Computed values

We ran LAK on r2SCAN geometries on a Zn atom (bonded to 4 O; 3.69 Å from the defect) at interstitial H (charge +1; as a hydroxyl; nearest metals In at 2.6 Å, In at 2.6 Å, Zn at 3.7 Å, Zn at 3.7 Å and Zn at 3.8 Å) in underdense amorphous InGaZnO₄ of density 4.75 g/cm³ (remark: such values missed their lab check; a learned potential made the glass) and found that its ⁶⁷Zn C_Q is 24.0 MHz.